r2SCAN molecular dynamics gives the recoil ejection of AlF from the surface of clean Al(111) surface after addition of 3.6 F/nm² (kick along the outward normal to the group AlF as a whole with ligands that it shared with its neighbours, which has 8 Al-Al and 1 F-Al bonds to the surface and whose Al lies 3.72 Å below the highest atom, 0.83 nm² cell at 0 K) (remark: this method missed its lab check on differences between elements' cohesive energies; it probably has to squeeze past another atom; the threshold for a recoil of one of its atoms alone could be quite different) a recoil energy threshold of 4.81 eV and a threshold recoil energy divided by the unrelaxed removal energy of 1.26.
RPBE on r2SCAN geometries predicts that a substitutional Sn impurity at the Ni site in trinickel silicide (Ni₃Si) (space group Pm3̄m, No. 221) (chemical potentials bounded by the elemental phases or spontaneous vacancy formation, competing compounds not considered) (remark: not checked against measurements) has a defect formation energy of dissolved Sn, Ni-rich chemical potentials, bulk Sn reference of 1.81 eV and a defect formation energy of dissolved Sn, Si-rich chemical potentials, bulk Sn reference of 1.24 eV.
ωB97M-V//r2SCAN+rVV10 predicts that the reaction OH* + H2S → SH* + H2O (surface group's replacement) on hydroxylated wurtzite ZnO(0001), with 5.6 bridging OH per nm² (1.08 nm² cell) (remark: not checked against measurements; other bonds change too; the polar slab has an unscreened field; the product isn't quite the equation's) has an E(separated products) − E(separated reactants) of -0.68 eV and a desorption energy of the gaseous product of 0.96 eV.
transition-state theory on RPBE//r2SCAN+rVV10 gives the reaction AlMe* → Al* + Me* (further dissociation; following AlMe3 → AlMe2* + Me* and then AlMe2* → AlMe* + Me*; the grafted Al is bonded to three Cu of the surface) on adsorbate-free Cu(111) (lateral cell area of 0.88 nm²) (remark: not checked against measurements) a log10 of the rate constant in s⁻¹ at 100 °C of -12.8, a log10 of the rate constant in s⁻¹ at 200 °C of -7.5, a log10 of the rate constant in s⁻¹ at 300 °C of -4.1 and a log10 of the rate constant in s⁻¹ at 400 °C of -1.6.
binary-encounter-Bethe (BEB) theory on Hartree-Fock orbitals with an ωB97M-V threshold predicts that gaseous Sc(NHMe)3 (name: tris(methylamido)scandium) (remark: not checked against measurements) has a total electron-impact ionization cross section Q_ion(10 eV) of 0.531 Å², a total electron-impact ionization cross section Q_ion(12 eV) of 1.47 Å², a total electron-impact ionization cross section Q_ion(15 eV) of 3.32 Å², a total electron-impact ionization cross section Q_ion(20 eV) of 7.50 Å², a total electron-impact ionization cross section Q_ion(30 eV) of 13.4 Å² and a total electron-impact ionization cross section Q_ion(50 eV) of 18.4 Å².
HSE06 on r2SCAN geometries gives an In atom (bonded to 6 O; 2.90 Å from the defect) at an O vacancy holding two H (charge +2; as one H on metal and a hydroxyl; the missing O was bonded to 2 In and 2 Zn; nearest metals Zn at 1.9 Å, In at 2.2 Å, In at 2.5 Å, Zn at 2.6 Å and Ga at 3.3 Å) in amorphous InGaZnO_x (In/Ga/Zn molar ratio 1/1/2) (remark: such values missed their lab check, which had only other elements; a learned potential made the glass) a ¹¹⁵In C_Q of 240 MHz.
transition-state theory with Eckart tunneling on PW6B95-D3(BJ)//ωB97X-D3(BJ) predicts that the gas-phase reaction HfCpCl3 + cyclo[OSiH2OSiH2OSiH2] → Hf(OSiH2OSiH2OSiH2(cyclo[CHCHCHCHCH]))Cl3 (second reactant: a molecular model of a siloxane ring of three Si; surface modeled: silica) (remark: not checked against measurements; another of the model's groups binds in the highest saddle, which may lie too low) has a log10 of the bimolecular rate constant in cm³/(molecule·s) at 100 °C (high-pressure limit) of -36.0, a log10 of the bimolecular rate constant in cm³/(molecule·s) at 200 °C (high-pressure limit) of -31.9, a log10 of the bimolecular rate constant in cm³/(molecule·s) at 300 °C (high-pressure limit) of -29.1 and a log10 of the bimolecular rate constant in cm³/(molecule·s) at 400 °C (high-pressure limit) of -27.1.
r2SCAN+rVV10 predicts that a single Mg adatom at a B step (with a triangular microfacet) of Ti(0001) (remark: this method missed its lab check on metal adatoms) has a ΔE_ads at the bottom of the step, from the free atom (negative for exothermic adsorption) of -2.300 eV.
DFT (r2SCAN) predicts that P bound to the Si vacancy in tantalum disilicide (TaSi₂) (space group P6₂22, No. 180) (phosphorus with 5 Ta and 7 Si in its coordination shell) has a shortest phosphorus-tantalum distance of 2.56 Å, a shortest phosphorus-silicon distance of 2.58 Å and a P offset from the closest perfect-lattice Si position (a vacancy) of 0.04 Å.
RPBE//rev-vdW-DF2 gives RhCl(CO)₂(ads) → Rh(CO)₂(ads) + Cl(ads) on the Rh(100) surface (remark: it probably has a faster way to split) a transition-state energy relative to the adsorbed reactant of 0.14 eV and a TS energy vs. gas-phase reactant of -2.30 eV.
PBE0-D3(BJ) on r2SCAN+rVV10 geometries predicts that the reaction Hf-N + H2 → Hf-H + H-N of one molecule with one Hf-N bond in amorphous Hf2Si2O5N2 (at one 2.05 Å bond picked for a low product, with the attacked Hf bonded to 3 N and 3 O, and the leaving N to 1 Si and 2 Hf at angles of 116° and 130° to the bond) (remark: not checked against measurements; a learned potential made the glass; the search is unsure in glasses with a metal) has an energy of the unreacted molecule adjacent to the bond vs. the isolated molecule and guest-free glass of 0.30 eV.
HSE06 ΔSCF on r2SCAN geometries predicts that an O atom (neighbours Zn at 1.84 Å (which has 3 O), Ga at 1.94 Å (5 O), In at 2.19 Å (6 O); 2.63 Å from the defect) at interstitial H (charge -1; as H on metal; nearest metals Zn at 1.8 Å, In at 2.0 Å, Zn at 2.0 Å, Ga at 3.1 Å and Zn at 3.6 Å) in amorphous InGaZnO_x (In/Ga/Zn molar ratio 1/3/2) (remark: not checked against measurements; a learned potential made the glass; usually not the lowest form at this charge; includes a lasting rearrangement of the glass; without the cell's charged background, about 0.2 eV higher per unit of positive charge) has an O 1s BE shift vs. mean O BE of the defect-free film of -1.03 eV.
transition-state theory on PBEsol with r2SCAN+rVV10's prefactor predicts that a single O adatom on Ag(110) (remark: the same calculation in r2SCAN+rVV10 missed its lab check on barriers) has a Γ_hop per path in the easiest direction at 25 °C of 5.5e+10 s⁻¹.
LAK on r2SCAN geometries predicts that an O atom (bonded to 2 In and 2 Zn; 3.54 Å from the defect) at an O vacancy (charge +2; the missing O was bonded to 4 Zn; nearest metals Zn at 2.1 Å, Zn at 2.4 Å, Zn at 2.5 Å, Zn at 3.1 Å and Zn at 3.2 Å) in amorphous oxide of In and Zn in the atomic ratio 1:5 (remark: such values missed their lab check; a learned potential made the glass; includes a lasting rearrangement of the glass; the sign means little, as η is near 1) has a C_Q (e²qQ/h) of ¹⁷O of -1.91 MHz.
DFT (r2SCAN) gives bcc Mo symmetric tilt Σ9 (114)/[11̄0] GB with V solute (solute concentration at the boundary of 1 atom/0.84 nm²) (remark: this method missed its lab check) an impurity segregation energy from substitutional solution in bulk molybdenum, energetically most favourable site (negative if bound) of -0.12 eV.
LAK with a full core hole on r2SCAN geometries predicts that an O atom (neighbours Zn at 1.95 Å (which has 4 O), In at 2.08 Å (5 O), In at 2.13 Å (5 O)) in a-InGaZnO₄ (low density, 5.24 g/cc) (non-defective cell, melt-quench realization 8, spectrum broadened by 1 eV, photon energies calibrated using the experimental ZnO peak) (remark: such values missed their lab check; a learned potential made the glass) has a X-ray absorption onset E_onset at the O K edge (0.25 Mb criterion) of 531.31 eV, a centre of gravity of the oxygen K-edge X-ray absorption spectrum over 528–548 eV of 538.18 eV, an E_peak (O K-edge XAS, peak 1 of 3) of 533.5 eV, an O K-edge XAS peak position (peak 2 of 3) of 536.2 eV and a photon energy at the 3rd of 3 O K-edge absorption maxima of 543.7 eV.